Computed values

Compound	Symmetry	System	Method	Remark	Result	experiment
SnPtS2TeSe	C2/m	-	HSE06+D3(BJ)	-	calculated smallest direct gap 1.302 eV	-
Ga4PAs2Sb	Pmm2	-	HISS+SOC	-	calculated smallest direct gap 1.329 eV	-
Bi2O3	R3m	-	HSE06+D3	doubtful: two programs disagree under rev-vdW-DF2	calculated smallest direct gap 3.792 eV	Bi2O3 (β, tetragonal, P-421c): band gap 2.58 eV
Mg3V2O8	Cmce	+1% (001) biaxial strain, out-of-plane dimension fixed	HSE06	-	calculated smallest direct gap 5.068 eV; energy relative to the unstrained cell 1.868 meV/atom; mean in-plane stress, positive in tension 2.656 GPa	unstrained Mg3V2O8 (Cmce): optical gap 3.85 eV (fundamental absorption boundary, optical absorption)
HfSn2S4Se2	Cm	(001) in-plane biaxial strain of -1.2%	r2SCAN+rVV10	-	calculated smallest direct gap 1.193 eV	-
Ti2Fe3P2	R3m	-	r2SCAN0+SOC	-	calculated smallest direct gap 2.881 eV	-
Na2H2S	C2/c	-	HSE06	-	calculated smallest direct gap 4.858 eV	-
CsLi2Cl2I	P21/m	-	HSE06	-	calculated smallest direct gap 5.808 eV	-